Compound	System	Method	Remark	Result
polar o-phase (Pca21) HfO₂ (111) film with 5 layers of metal ions and vacuum on both sides	top and bottom surfaces each with 4 NH replacing oxygen per 45 Å² cell, polar direction c	r2SCAN+rVV10	not checked against measurements	mean bond length of N bound to 3 cations (at the polarization's positive face) 2.12 Å; mean Bader charge of N bound to 3 cations (at the polarization's positive face) -1.73 e; mean bond length of NH bound to 3 cations (at the polarization's positive face) 2.28 Å; mean Bader charge of NH bound to 3 cations (at the polarization's positive face) -1.26 e; mean bond length of NH2 bound to 2 cations (at the polarization's positive face) 2.31 Å; mean Bader charge of NH2 bound to 2 cations (at the polarization's positive face) -0.67 e
free-standing wz-AlN(0001) (bulk space group P6_3mc, thickness of 10 cation layers)	2×2 slab, F⁻ on the positive side and H⁺ on the negative side, each at a coverage of 3 per 33 Å²	r2SCAN+rVV10	not checked against measurements	mean bond length of N bound to 3 cations (at the polarization's negative face) 1.81 Å; mean Bader charge of N bound to 3 cations (at the polarization's negative face) -2.36 e; mean bond length of NH bound to 3 cations (at the polarization's negative face) 1.90 Å; mean Bader charge of NH bound to 3 cations (at the polarization's negative face) -1.63 e